the reaction Mo(PF3)6(g) + 6 (CH3)2NNH2(g) → Mo(s) + 12 HCN(g) + 6 PH3(g) + 18 HF(g) by r2SCAN+rVV10//rev-vdW-DF2 (remark: this method missed its lab check, putting depositions too far uphill) -> Gibbs free energy of reaction at 400 °C and 1 bar partial pressure of each gas -0.46 eV